[r²SCAN-D4//rev-vdW-DF2] sublimation Ag3(C10H10F7N2)3(s) → Ag3(C10H10F7N2)3(g) (C10H10F7N2 has SMILES CC(C)(C)c1cc(C(F)(F)C(F)(F)C(F)(F)F)n[n-]1), disordered molecular crystal modeled as ordered, space group P21/c, 4 formula units in the primitive cell (remark: the same calculation in rev-vdW-DF2 missed its lab check on differences between like compounds): static sublimation energy without vibrational contributions = 185.3 kJ/mol, estimated sublimation enthalpy ΔH_sub at 298 K (static ΔE_sub − 2RT) = 180.4 kJ/mol, dispersion component (D4) of the static energy of sublimation = 130.3 kJ/mol
[r²SCAN+rVV10//rev-vdW-DF2] solid Re(C9H18N)O3 (C9H18N has SMILES CC1(C)CCCC(C)(C)[N-]1), molecular solid, space group: Pnma, formula units per primitive cell: 4 (remark: the same calculation in rev-vdW-DF2 missed its lab check on differences between like compounds): static sublimation energy without vibrational contributions = 118.2 kJ/mol, enthalpy of sublimation at 298 K = 113.8 kJ/mol
[PBE0-D4//rev-vdW-DF2] solid Os(CO)4Cl2, molecular crystal, space group C2/c, 2 formula units per primitive cell (remark: the same calculation in rev-vdW-DF2 missed its lab check on differences between like compounds): static sublimation energy without vibrational contributions = 100.7 kJ/mol, enthalpy of sublimation at 298 K = 95.5 kJ/mol, dispersion component (D4) of the static energy of sublimation = 84.2 kJ/mol
[r²SCAN-D4//rev-vdW-DF2] solid Ga(thd)3, molecular crystal, C2/c, Z = 4 per primitive cell, hypothetical packing taken from the Sc analogue, ordered model of a disordered structure (remark: the same calculation in rev-vdW-DF2 missed its lab check on differences between like compounds): static sublimation energy without vibrational contributions = 132.0 kJ/mol, estimated sublimation enthalpy ΔH_sub at 298 K (static ΔE_sub − 2RT) = 127.0 kJ/mol, dispersion component (D4) of the static energy of sublimation = 103.9 kJ/mol
[r²SCAN+rVV10//rev-vdW-DF2] sublimation 1/2 In2(hmds)4Cl2(s) → InC12ClH36N2Si4(g), molecular crystal, space group P1̄, Z = 2 in the primitive cell (remark: the same calculation in rev-vdW-DF2 missed its lab check on differences between like compounds): static sublimation energy without vibrational contributions = 144.0 kJ/mol, estimated sublimation enthalpy ΔH_sub at 298 K (static ΔE_sub − 2RT) = 139.0 kJ/mol
[rev-vdW-DF2] solid Lu(C13H28N3)3 (C13H28N3 has SMILES CC(C)N=C([N-]C(C)C)N(C(C)C)C(C)C), molecular crystal, space group P21/c, 4 formula units per primitive cell, hypothetical packing copied from the Ce analogue (remark: this method missed its lab check on differences between like compounds; this functional's sublimation energies depend on the pseudopotentials): static sublimation energy without vibrational contributions = 180.3 kJ/mol, estimated sublimation enthalpy ΔH_sub at 298 K (static ΔE_sub − 2RT) = 175.3 kJ/mol, cohesive energy of the crystal relative to unrelaxed molecules = 187.9 kJ/mol, conformational energy change from the in-crystal to the relaxed gas-phase geometry = -7.7 kJ/mol
[r²SCAN-D4//rev-vdW-DF2] solid-to-gas transition 2 CdI₂ → Cd₂I₄, layer structure, SG P3m1, 13 f.u./primitive cell (remark: the same calculation in rev-vdW-DF2 missed its lab check on differences between like compounds): static sublimation energy without vibrational contributions = 196.6 kJ/mol, estimated sublimation enthalpy ΔH_sub at 298 K (static ΔE_sub − 2RT) = 191.7 kJ/mol
[r²SCAN+rVV10//rev-vdW-DF2] sublimation Hg2(S2CNEt2)4(s) → Hg2(S2CNEt2)4(g), molecular crystal, space group P21/c, Z = 2 in the primitive cell (remark: the same calculation in rev-vdW-DF2 missed its lab check on differences between like compounds): static sublimation energy without vibrational contributions = 262.8 kJ/mol, estimated sublimation enthalpy ΔH_sub at 298 K (static ΔE_sub − 2RT) = 257.8 kJ/mol
[r²SCAN-D4//rev-vdW-DF2] solid Hf(C8H16NO)4 (C8H16NO has SMILES CC(C)N=C([O-])C(C)(C)C), molecular crystal, space group Cc, 2 formula units per primitive cell, hypothetical packing copied from the Zr analogue (remark: the same calculation in rev-vdW-DF2 missed its lab check on differences between like compounds): static sublimation energy without vibrational contributions = 135.3 kJ/mol, enthalpy of sublimation at 298 K = 131.8 kJ/mol, dispersion component (D4) of the static energy of sublimation = 104.3 kJ/mol
[PBE0-D4//rev-vdW-DF2] solid Mo(C11H19N2)4 (C11H19N2 has SMILES CC(C)(C)c1cc(C(C)(C)C)[n-]n1), molecular crystal, space group C2/c, 2 formula units per primitive cell (remark: the same calculation in rev-vdW-DF2 missed its lab check on differences between like compounds): static sublimation energy without vibrational contributions = 154.0 kJ/mol, estimated sublimation enthalpy ΔH_sub at 298 K (static ΔE_sub − 2RT) = 149.1 kJ/mol, dispersion component (D4) of the static energy of sublimation = 193.9 kJ/mol
[r²SCAN+rVV10//rev-vdW-DF2] solid C8H18Cl2N2Sb2 (SMILES CC(C)(C)[N]1[Sb]2([Cl])=[Sb]1([Cl])[N]2C(C)(C)C), molecular crystal, space group P21/c, Z = 12 in the primitive cell (remark: the same calculation in rev-vdW-DF2 missed its lab check on differences between like compounds; the crystal's bond lengths may be wrong, to judge by measurements; the molecule's bonding changes as it leaves the crystal; the crystal's structure is less sure, from a coarse mesh): static sublimation energy without vibrational contributions = 111.3 kJ/mol, estimated sublimation enthalpy ΔH_sub at 298 K (static ΔE_sub − 2RT) = 106.3 kJ/mol
[r²SCAN+rVV10//rev-vdW-DF2] solid AlBi(tBu)3(Et)3, molecular crystal, space group P21/c, Z = 4 in the primitive cell (remark: the same calculation in rev-vdW-DF2 missed its lab check on differences between like compounds): static sublimation energy without vibrational contributions = 128.1 kJ/mol, estimated sublimation enthalpy ΔH_sub at 298 K (static ΔE_sub − 2RT) = 123.1 kJ/mol
[rev-vdW-DF2] sublimation 1/2 Mg2(C10H18N2P)4(s) → MgC20H36N4P2(g) (C10H18N2P has SMILES CC(C)(C)c1n[n-]c(C(C)(C)C)p1), disordered molecular crystal modeled as ordered, space group P21/c, 2 formula units in the primitive cell (remark: this method missed its lab check on differences between like compounds; this functional's sublimation energies depend on the pseudopotentials): static sublimation energy without vibrational contributions = 221.6 kJ/mol, estimated sublimation enthalpy ΔH_sub at 298 K (static ΔE_sub − 2RT) = 216.6 kJ/mol
[r²SCAN-D4//rev-vdW-DF2] the sublimation 1/2 Zr2(C12H22N2Si2)2(NMe2)4(s) → ZrC16H34N4Si2(g), molecular crystal, space group C2/c, 2 formula units per primitive cell (remark: the same calculation in rev-vdW-DF2 missed its lab check on differences between like compounds): static sublimation energy without vibrational contributions = 161.2 kJ/mol, estimated sublimation enthalpy ΔH_sub at 298 K (static ΔE_sub − 2RT) = 156.2 kJ/mol
[r²SCAN-D4//rev-vdW-DF2] the sublimation Li2(C11H26N3)2(s) → Li2(C11H26N3)2(g) (C11H26N3 has SMILES CN(C)CCN(C)CC[N-]C(C)(C)C), molecular crystal, space group P21/c, 4 formula units per primitive cell, an ordered model of a disordered crystal (remark: the same calculation in rev-vdW-DF2 missed its lab check on differences between like compounds): static sublimation energy without vibrational contributions = 118.1 kJ/mol, estimated sublimation enthalpy ΔH_sub at 298 K (static ΔE_sub − 2RT) = 113.1 kJ/mol, dispersion component (D4) of the static energy of sublimation = 83.6 kJ/mol
[rev-vdW-DF2] sublimation 1/2 Mg2(hmds)2(C4H9)2(s) → MgC10H27NSi2(g) (C4H9 has SMILES [CH2-]CCC), molecular crystal, space group C2/c, Z = 2 in the primitive cell (remark: this method missed its lab check on differences between like compounds; this functional's sublimation energies depend on the pseudopotentials): static sublimation energy without vibrational contributions = 173.6 kJ/mol, estimated sublimation enthalpy ΔH_sub at 298 K (static ΔE_sub − 2RT) = 168.6 kJ/mol
[rev-vdW-DF2] solid Ni(tBu-dad)2, molecular crystal, space group P21/c (remark: this method missed its lab check on differences between like compounds; this functional's sublimation energies depend on the pseudopotentials): static sublimation energy without vibrational contributions = 127.5 kJ/mol, enthalpy of sublimation at 298 K = 124.7 kJ/mol, cohesive energy of the crystal relative to unrelaxed molecules = 129.1 kJ/mol, conformational energy change from the in-crystal to the relaxed gas-phase geometry = -1.6 kJ/mol
[PBE0-D4//rev-vdW-DF2] solid In(iPr-guan)2Cl, molecular crystal, space group P21/c, 4 formula units per primitive cell, hypothetical packing copied from the Al analogue (remark: the same calculation in rev-vdW-DF2 missed its lab check on differences between like compounds): static sublimation energy without vibrational contributions = 116.8 kJ/mol, estimated sublimation enthalpy ΔH_sub at 298 K (static ΔE_sub − 2RT) = 111.8 kJ/mol, dispersion component (D4) of the static energy of sublimation = 127.7 kJ/mol
[r²SCAN+rVV10//rev-vdW-DF2] solid Fe(C12H13)(C5H5) (C12H13 has SMILES C1=CC(CCc2ccc[cH-]2)=CC1), disordered molecular crystal modeled as ordered, space group P21/c, 4 formula units in the primitive cell (remark: the same calculation in rev-vdW-DF2 missed its lab check on differences between like compounds): static sublimation energy without vibrational contributions = 129.8 kJ/mol, estimated sublimation enthalpy ΔH_sub at 298 K (static ΔE_sub − 2RT) = 124.8 kJ/mol
[PBE0-D4//rev-vdW-DF2] sublimation Ga2(C7H16NO2)2(Me)4(s) → Ga2(C7H16NO2)2(Me)4(g) (C7H16NO2 has SMILES COCCNCC(C)(C)[O-]), molecular crystal, P1̄ symmetry, primitive-cell Z = 2, hypothetical structure with the Al analogue as template (remark: the same calculation in rev-vdW-DF2 missed its lab check on differences between like compounds): static sublimation energy without vibrational contributions = 127.5 kJ/mol, estimated sublimation enthalpy ΔH_sub at 298 K (static ΔE_sub − 2RT) = 122.5 kJ/mol, dispersion component (D4) of the static energy of sublimation = 142.4 kJ/mol
[r²SCAN-D4//rev-vdW-DF2] sublimation 1/3 Cu3(C9H15N2)3(s) → CuC9H15N2(g) (C9H15N2 has SMILES CC(C)c1cc(C(C)C)[n-]n1), molecular crystal, space group P21/c, Z = 4 in the primitive cell (remark: the same calculation in rev-vdW-DF2 missed its lab check on differences between like compounds): static sublimation energy without vibrational contributions = 367.7 kJ/mol, estimated sublimation enthalpy ΔH_sub at 298 K (static ΔE_sub − 2RT) = 362.8 kJ/mol
[PBE0-D4//rev-vdW-DF2] sublimation Ca2(C9H21N2O)2(hmds)2(s) → Ca2(C9H21N2O)2(hmds)2(g) (C9H21N2O has SMILES CCC([O-])(CN(C)C)CN(C)C), molecular crystal, space group Pbca, 4 formula units per primitive cell, hypothetical packing copied from the Sr analogue (remark: the same calculation in rev-vdW-DF2 missed its lab check on differences between like compounds): static sublimation energy without vibrational contributions = 161.0 kJ/mol, estimated sublimation enthalpy ΔH_sub at 298 K (static ΔE_sub − 2RT) = 156.1 kJ/mol, dispersion component (D4) of the static energy of sublimation = 187.5 kJ/mol
[r²SCAN+rVV10//rev-vdW-DF2] solid Hf(hmds)2(NMe2)Cl, molecular crystal, P21/c symmetry, primitive-cell Z = 8, hypothetical structure with the Zr analogue as template (remark: the same calculation in rev-vdW-DF2 missed its lab check on differences between like compounds): static sublimation energy without vibrational contributions = 131.8 kJ/mol, estimated sublimation enthalpy ΔH_sub at 298 K (static ΔE_sub − 2RT) = 126.9 kJ/mol
[rev-vdW-DF2] solid CuGa2(C5H10O2)2(tBu)4 (C5H10O2 has SMILES CC(C)(C[O-])C[O-]), disordered molecular crystal modeled as ordered, space group P1̄, 3 formula units in the primitive cell (remark: this method missed its lab check on differences between like compounds; this functional's sublimation energies depend on the pseudopotentials): static sublimation energy without vibrational contributions = 143.5 kJ/mol, estimated sublimation enthalpy ΔH_sub at 298 K (static ΔE_sub − 2RT) = 138.5 kJ/mol, cohesive energy of the crystal relative to unrelaxed molecules = 152.5 kJ/mol, conformational energy change from the in-crystal to the relaxed gas-phase geometry = -9.0 kJ/mol
[PBE0-D4//rev-vdW-DF2] solid Os3(CO)10H2, molecular crystal, space group P-1, 2 formula units per primitive cell (remark: the same calculation in rev-vdW-DF2 missed its lab check on differences between like compounds): static sublimation energy without vibrational contributions = 112.5 kJ/mol, enthalpy of sublimation at 298 K = 107.5 kJ/mol, dispersion component (D4) of the static energy of sublimation = 127.4 kJ/mol
[rev-vdW-DF2] sublimation Al2(C9H14N2)2(Me)2(s) → Al2(C9H14N2)2(Me)2(g) (C9H14N2 has SMILES CC(C)(C)[N-]Cc1ccc[n-]1), molecular crystal, space group C2/c, Z = 4 in the primitive cell (remark: this method missed its lab check on differences between like compounds; this functional's sublimation energies depend on the pseudopotentials): static sublimation energy without vibrational contributions = 157.8 kJ/mol, estimated sublimation enthalpy ΔH_sub at 298 K (static ΔE_sub − 2RT) = 152.9 kJ/mol, cohesive energy of the crystal relative to unrelaxed molecules = 161.2 kJ/mol, conformational energy change from the in-crystal to the relaxed gas-phase geometry = -3.4 kJ/mol
[PBE0-D4//rev-vdW-DF2] sublimation 1/2 Zn2(C9H18NO)2(Et)2(s) → ZnC11H23NO(g) (C9H18NO has SMILES CC1(C)CCCC(C)(C)N1[O-]), ordered model of a disordered molecular crystal, space group P1̄, Z = 1 (primitive cell) (remark: the same calculation in rev-vdW-DF2 missed its lab check on differences between like compounds): static sublimation energy without vibrational contributions = 122.4 kJ/mol, enthalpy of sublimation at 298 K = 119.1 kJ/mol
[rev-vdW-DF2] solid Hf(C11H19O4)2(NMe2)2 (C11H19O4 has SMILES CC(C)(C)OC(=O)C=C([O-])OC(C)(C)C), molecular crystal, space group P-1, 4 formula units per primitive cell, hypothetical packing copied from the Ti analogue (remark: this method missed its lab check on differences between like compounds; this functional's sublimation energies depend on the pseudopotentials): static sublimation energy without vibrational contributions = 143.1 kJ/mol, estimated sublimation enthalpy ΔH_sub at 298 K (static ΔE_sub − 2RT) = 138.2 kJ/mol, cohesive energy of the crystal relative to unrelaxed molecules = 149.5 kJ/mol, conformational energy change from the in-crystal to the relaxed gas-phase geometry = -6.3 kJ/mol
[r²SCAN-D4//rev-vdW-DF2] solid Fe(C8H7)(C5H5) (C8H7 has SMILES CC#Cc1ccc[cH-]1), molecular crystal, space group P1̄, Z = 4 in the primitive cell (remark: the same calculation in rev-vdW-DF2 missed its lab check on differences between like compounds): static sublimation energy without vibrational contributions = 92.7 kJ/mol, enthalpy of sublimation at 298 K = 86.7 kJ/mol, dispersion component (D4) of the static energy of sublimation = 56.1 kJ/mol
[PBE0-D4//rev-vdW-DF2] solid Nb(C5H15N2Si)2(NtBu)(NMe2) (C5H15N2Si has SMILES CN(C)[N-][Si](C)(C)C), molecular crystal, P21/c symmetry, primitive-cell Z = 4, hypothetical structure with the Ta analogue as template (remark: the same calculation in rev-vdW-DF2 missed its lab check on differences between like compounds): static sublimation energy without vibrational contributions = 107.0 kJ/mol, estimated sublimation enthalpy ΔH_sub at 298 K (static ΔE_sub − 2RT) = 102.1 kJ/mol, dispersion component (D4) of the static energy of sublimation = 124.9 kJ/mol
[rev-vdW-DF2] solid Fe(C15H19)2 (C15H19 has SMILES CC(C)c1c[c-](C(C)C)c2ccccc12), molecular crystal, space group P21/c, 4 formula units per primitive cell (remark: this method missed its lab check on differences between like compounds; this functional's sublimation energies depend on the pseudopotentials): static sublimation energy without vibrational contributions = 146.5 kJ/mol, estimated sublimation enthalpy ΔH_sub at 298 K (static ΔE_sub − 2RT) = 141.5 kJ/mol, cohesive energy of the crystal relative to unrelaxed molecules = 153.2 kJ/mol, conformational energy change from the in-crystal to the relaxed gas-phase geometry = -6.7 kJ/mol
[r²SCAN+rVV10//rev-vdW-DF2] sublimation Hf2(C7H17N2O)2(OiPr)6(s) → Hf2(C7H17N2O)2(OiPr)6(g) (C7H17N2O has SMILES CN(C)CC([O-])CN(C)C), molecular crystal, C2/c, Z = 4 per primitive cell, hypothetical packing taken from the Zr analogue, ordered model of a disordered structure (remark: the same calculation in rev-vdW-DF2 missed its lab check on differences between like compounds): static sublimation energy without vibrational contributions = 199.5 kJ/mol, estimated sublimation enthalpy ΔH_sub at 298 K (static ΔE_sub − 2RT) = 194.5 kJ/mol